Simulation summary

Y3Zn9Al2 in C2/m, neutral Y-on-Al antisite, 28-atom cell, from the pure elements by r²SCAN → formation enthalpy 1.28 eV
CsNaSe in P4/nmm, neutral Na vacancy, 24-atom cell, from the pure elements by GGA-PBEsol → formation enthalpy 2.66 eV
orthorhombic Fe₄Co₃NiB₄ in Amm2, neutral boron vacancy (V_{B}), 36-atom cell, μi = μi(pure element) by BEEF-vdW (remark: doubtful: it includes the strain energy of another functional's geometry) → formation enthalpy 1.35 eV
trigonal Hf₂PdNi₃Al₂ in P3m1, neutral palladium interstitial (Pdᵢ), 32-atom cell, μi = μi(pure element) by r²SCAN+rVV10 → formation enthalpy 0.22 eV